DFT results

We ran HSE06 on a C_O-Lu_Hf pair in monoclinic hafnia (charge +2, spin 1/2, on the O site with 3 Hf at a mean 2.08 Å, about C1 symmetry, nucleus: Lu with 6 O at 2.13 to 2.28 Å and 1 C at 2.65 Å, part of the defect, 2.65 Å from the atom with the most spin) (remark: the isotropic part lacks core polarization) and found that its principal ¹⁷⁵Lu hyperfine value (smallest in size) is -8.66 MHz, its principal ¹⁷⁵Lu hyperfine value (middle in size) is -12.2 MHz and its principal ¹⁷⁵Lu hyperfine value (largest in size) is -13.9 MHz.